rMS-RPBEl predicts that a (10-10)-oriented Sc2Rh3Ga surface (P-3m1) (11.4 Å thin film) (remark: doubtful: it includes the strain energy of another functional's geometry) has a surface energy per unit area of 1.99 J/m².